Calculated properties

Q: What does MVS give for a neutral Cr interstitial in CrCdO6I [P312] (27-atom cell) (remark: not the ground state)?
A: The net spin moment of the cell is 8.996 μB and the largest spin moment on one atom is 2.793 μB.

Task: estimate the rev-vdW-DF2 result for Ti-site Lu in 1T-S₂Ti (1-in-9 replacement).
Answer: substitution energy -0.2 eV

Q: What does r2SCAN+SOC give for a (0001)-oriented surface of Pd-Sn compound Pd₂Sn₃ [#194] (13.0 Å slab)?
A: The work function is 4.0 eV.

Q: What does r2SCAN+rVV10 give for the Co-Cu-Al compound CoCu₂Al₃ [#156] (remark: doubtful: it includes the strain energy of another functional's geometry)?
A: The formation energy is -0.1 eV/atom.

Task: estimate the DFT-HSE06 result for a (100)-oriented surface of AsCaHMn [#129] (3.8 Å slab).
Answer: work function 3.5 eV

Q: What does DFT-PBEsol give for Rh-site Ni in BaRh₃B₂ (barium rhodium boride) [#191] (1-in-18 replacement)?
A: The substitution energy is 1.0 eV.

Q: What does DFT-PBEsol give for a neutral vacant N site (site 4 of 4) in Ta₆NbN₇ (tantalum niobium nitride) [#38] (pure-element reservoirs, 28-atom supercell)?
A: The formation energy is 5.0 eV.

Task: estimate the DFT-HSE06 result for a neutral native S interstitial in NiO₄S [#63] (48-atom supercell) (remark: not the ground state).
Answer: calculated widest gap near the Fermi level 3.259 eV, calculated gap between filled and empty levels 3.259 eV, net spin moment of the cell 16 μB and largest spin moment on one atom 1.779 μB